Calculated properties

Within r²SCAN, an O atom (bonded to 2 In and 2 Zn; 3.93 Å from the defect) at an O vacancy with one H 2.9 Å away (charge -1; as H on metal; the missing O was bonded to 2 In, 1 Ga and 1 Zn; the metals nearest to the vacant site are In at 1.4 Å, Ga at 1.7 Å, In at 2.5 Å, Zn at 2.5 Å and In at 3.6 Å) in a-In–Ga–Zn–O with cation ratio In:Ga:Zn = 3:1:1 (remark: not checked against measurements; a learned potential made the glass; metals trap two of the electrons, and in HSE06 such forms are almost never as stable as charge +1; without the cell's charged background, about 0.2 eV higher per unit of positive charge; with the core hole its sign may differ) is found to have an initial-state O 1s core-level binding energy shift relative to the O average in the defect-free film of 0.03 eV and an initial-state ΔBE(O 1s) vs. the same atom without the defect of 0.04 eV.

An In atom (bonded to 6 O; 3.81 Å from the defect) at interstitial H (charge -1; as H on metal; nearest metals Zn at 1.7 Å, Zn at 2.0 Å, In at 2.0 Å, In at 2.8 Å and Zn at 3.3 Å) in amorphous In-Zn-O with In:Zn = 1:2 was studied in r²SCAN (remark: not checked against measurements; a learned potential made the glass; it may ionize in a larger cell; usually not the lowest form at this charge; without the cell's charged background, about 0.2 eV higher per unit of positive charge; with the core hole its sign may differ), where its initial-state In 1s core-level binding energy shift relative to the In average in the defect-free film equals -0.89 eV and its initial-state ΔBE(In 1s) vs. the same atom without the defect equals -0.19 eV.